First-principles data

[r²SCAN] BaZnF4 (space group I4/mcm): effective mass of electrons = 0.60 m_e
[r²SCAN+U] InMnCl2F (space group P4/mmm, no. 123): maximum local spin magnetic moment μ_spin within a sphere = 4.10 μB
[r²SCAN] Sn2Zr2Hf (space group P4/mbm, no. 127): ε_2 at 3 eV excluding the intraband (Drude) term = 13, ε_2 at 5 eV excluding the intraband (Drude) term = 9.7
[r²SCAN] Y3AsP2 (space group I4/mmm): free-carrier plasma frequency = 1.64 eV, root mean square (RMS) electron velocity on the Fermi surface = 5.71 ×10⁵ m/s, interconnect figure of merit ρλ = 107 ×10⁻¹⁶ Ω m², ω_p,min = 1.62 eV, highest plasma frequency ω_p in any direction = 1.69 eV, ρλ product along the best axis = 98.2 ×10⁻¹⁶ Ω m²